{"formula": "tetragonal Ni2SrGe2", "sg": "I4/mmm, No. 139", "case": "(1 0 0)-oriented surface, film thickness 8.3 Å", "xc": "PBEsol", "calculated band gap [eV]": 0.00, "measured": "bulk Ni2SrGe2 (ThCr2Si2 type, I4/mmm): band gap = 0 eV (a metal, no gap)"}
{"formula": "orthorhombic NiCoGeSi", "sg": "Pmc21, No. 26", "xc": "PBEsol", "unit cell dimension a [Å]": 3.218, "unit-cell edge length b [Å]": 5.814, "c lattice constant [Å]": 5.228, "mass density [g/cm3]": 7.413, "⟨d_NN⟩ [Å]": 2.281, "min. internuclear distance [Å]": 2.268}
{"formula": "monoclinic GeSi11", "sg": "Cm, No. 8", "case": "neutral V_Si (site 3 of 11), Si-rich limit, 36-atom supercell", "xc": "PBE", "remark": "doubtful: it includes the strain energy of another functional's geometry", "defect formation enthalpy ΔH_f [eV]": 3.14}
{"formula": "orthorhombic Zn2MgTe3", "sg": "Imm2, No. 44", "case": "(1 0 0)-oriented surface, film thickness 10.9 Å", "xc": "r2SCAN+D3(BJ)", "surface energy σ [J m⁻²]": 0.45}
{"formula": "monoclinic Ga5InN6", "sg": "Cm, No. 8", "xc": "PBEsol", "mean nearest-neighbour (NN) distance of gallium for a coordination number of 4 [Å]": 1.959}
{"formula": "cubic Rh3Hf", "sg": "Pm-3m, No. 221", "xc": "PBE", "ΔH_f [eV atom⁻¹]": -0.74}
{"formula": "monoclinic Mo2WS3Se3", "sg": "Cm, No. 8", "xc": "PBE+D3(BJ)", "cell volume per atom [Å³/atom]": 18.6}
{"formula": "trigonal lanthanum yttrium oxide (LaYO3)", "sg": "P3m1, No. 156", "xc": "PET-OMAD-S+D3(BJ) (machine-learned potential)", "cell volume per atom [Å³/atom]": 14.5}
{"formula": "cristobalite-type germania", "sg": "P41212, No. 92", "case": "(0 0 1)-oriented surface, film thickness 7.2 Å", "xc": "PET-MAD-S 1.6 (machine-learned potential)", "surface energy σ [J m⁻²]": 1.66}
{"formula": "monoclinic silicon carbide (SiC)", "sg": "C2/m, No. 12", "xc": "GFN1-xTB (tight binding)", "calculated largest energy gap near the Fermi level [eV]": 0.772, "calculated E_gap (HOMO-LUMO) [eV]": 0.772, "measured": "SiC (6H, P63mc): band gap = 2.9 eV (300 K, indirect)"}
{"formula": "rhombohedral potassium tetraselenoantimonate (K3SbSe4)", "sg": "R3c, No. 161", "case": "P_Se (4-fold site), substitution level 1/16", "xc": "PBEsol", "energy of substitution [eV]": 2.42}
{"formula": "SiGe", "sg": "I-4m2", "case": "(100) surface, 7.8 Å film, hydrogen-capped", "xc": "PBE0@PBE", "calculated minimum direct energy gap [eV]": 2.462}